Calculated properties

At the GGA-PBEsol level, S substituting for I in K3ClI2 in P-3m1 (1 in 8) shows a total magnetic moment per cell of 1 Bohr magnetons and a largest local magnetic moment (spin contribution) of 0.743 Bohr magnetons.

According to r²SCAN, the (110) surface of CoAl7 in P2/m (12.1 Å film) (remark: doubtful) has an electronic density of states near the Fermi level (within about 0.2 eV) of 0.447 states/eV per atom.

According to optB88-vdW, PdZnAl6 in Pmmm has an electronic density of states near the Fermi level (within about 0.4 eV) of 0.342 states/eV per atom.

According to MACE-MPA-0 (machine-learned potential), HfTiNbN3 in Imm2 (remark: without LO-TO splitting) has a highest-frequency Γ mode without LO–TO splitting of 525 cm⁻¹.

According to GLLB-SC, GeSi2N4 in P21/m has a calculated electronic band gap of 6.0 eV.

According to PET-OMat-S (machine-learned potential), Rh2CdSn in Fm-3m has a formation energy per atom of -0.3 eV per atom.

According to LDA, LiIr in P-6m2 has an electronic density of states near the Fermi level (within about 0.2 eV) of 0.606 states/eV per atom.

At the rev-vdW-DF2 level, a two-dimensional structure of ZrSSe in P3m1 (2 ML) (remark: doubtful) shows a valence band maximum below the vacuum level of 5.9 eV.

At the LDA level, NaGaTe2 in I-42d shows a V/N of 32 Å^3/atom.

At the TPSS level, a hafnium dopant on a sodium site in NaFeAs in P4/nmm (1 of 8 replaced) (remark: doubtful: it includes the strain energy of another functional's geometry) shows a substitution energy E_sub of -0.4 eV.

According to LDA, a two-dimensional structure of WMoS4 in Pmmn (1-layer slab) has a valence band maximum below the vacuum level of 5.9 eV.

According to optB88-vdW, a two-dimensional structure of Zr2SnPtS8 in C2/m (1-layer slab) (remark: doubtful) has an electron band mass of 0.55 m₀.

According to r²SCAN, ScBS2O in Cc has a V/N of 15 Å^3/atom.

At the LDA level, a cadmium dopant on an indium site in InGaScSb3 in I4mm (1 of 5 replaced) (remark: doubtful: it includes the strain energy of another functional's geometry) shows a substitution energy E_sub of 0.3 eV.

At the GGA-PBE level, the (100) face of zhangpeishanite (BaFCl) (6.5-Å-thick slab) (remark: doubtful: it includes the strain energy of another functional's geometry) shows a surface energy per unit area of 0.5 J/m2.

According to LDA, a (111)-oriented L12 MnNi3 surface (8.2-Å-thick slab) has a work function Φ of 4.9 eV.

According to rSCAN, Cs2RbSn3Br9 in P-3m1 (remark: doubtful: it includes the strain energy of another functional's geometry) has a CsSnBr3–RbSnBr3 mixing energy (Pm-3m endmembers as reference) of -0.041 meV per atom.

At the GGA-PBEsol level, Cd substituting for Li (site 5 of 6) in KNaLi6Pb2O8 in P1 (1 in 12) shows a calculated largest spacing between adjacent energy levels near the Fermi level of 1.170 eV and a calculated HOMO-LUMO gap of 0.000 eV.

At the GGA-PBEsol level, a gallium dopant on a germanium site in Li4Ag2ZnGe in R3m (1 of 4 replaced) shows an electronic density of states near the Fermi level (within about 0.4 eV) of 0.267 states/eV per atom.

At the r²SCAN level, a (11-20)-oriented Ge3Si surface in R3m (9.8-Å-thick slab passivated with hydrogen) shows a valence band maximum below the vacuum level of 4.6 eV.

According to GGA-PBEsol, an indium dopant on a silicon site in Li2Si in R-3m (1 of 8 replaced) has a substitution energy E_sub of 0.4 eV.

According to MACE-MPA-0+D3(BJ) (machine-learned potential), Cd2InGa3O8 in R-3m has a V/N of 12 Å^3/atom.

According to GGA-PBEsol, a (001)-oriented NiCu surface in P4/nmm (14.1-Å-thick slab) has a mean nearest-neighbor separation of 2.453 angstrom, a slab thickness between the outermost nuclei of 12.23 angstrom and a smallest interatomic separation of 2.431 angstrom.

According to AM05, demicheleite-(I) (BiSI) in Pnma (remark: doubtful) has a direction-averaged hole mass mh (harmonic mean) of 0.711 m₀.